r2SCAN+rVV10 predicts that one HF molecule in As2Se3 in non-crystalline form (at rest in the lowest-energy site of one cell, centered 3.04 Å from the nearest atom of the pristine glass, shortest contact H–Se 2.23 Å) (remark: a learned potential made the glass) has an atoms-in-molecules (AIM) net molecular charge of -0.10 e, an internuclear distance of the molecule's bond of 0.962 Å, a maximum atomic displacement of the glass of 0.15 Å and a deformation energy of the glass of 0.03 eV.